Computed values

When a P atom (bonded to 3 H, and to Si of the surface) of intact adsorbed PH3 on bare (10-10) β-Si3N4 (adsorbed at an areal density of 0.76/nm²) is calculated with PBEsol ΔSCF on r²SCAN+rVV10 geometries (remark: its lab check passed, but had no case like this), the binding energy Eb of the phosphorus 2p3/2 level with respect to the vacuum level of the surface without adsorbates (calibrated to one measured line) is 138.79 eV.
We ran PBEsol ΔSCF on HSE06 geometries on an added P atom (bonded to 3 O at 1.59 to 1.64 Å; 4.3 Å into the amorphous SiO2 from the interface) at a Si dangling bond (backed by three O) with P in place of the Si (charge 0; 4.3 Å into the amorphous SiO2 from the interface) in a stack of SiO2 on Si0.75Ge0.25(110) strained to Si (remark: atoms' shifts narrowly missed their lab check; one small model of the interface) and found that its P 2p3/2 core-level energy below the Si0.75Ge0.25 valence band maximum, with one-point calibration to experiment is 133.04 eV.
We ran r²SCAN ΔSCF on HSE06 geometries on an added P atom (bonded to 2 Si at 2.20 to 2.21 Å with an angle of 104°; 0.4 Å into the Si from the interface) at a Si dangling bond (backed by two Si and one O) with P in place of the Si (charge -2; 0.4 Å into the Si from the interface) in a stack of Si(001)–HfO2 interface (remark: atoms' shifts narrowly missed their lab check; one small model of the interface; includes a wider rearrangement of the stack) and found that its P 2p3/2 peak position in binding energy (zero at the Si VBM, one-point experimental calibration) is 126.85 eV.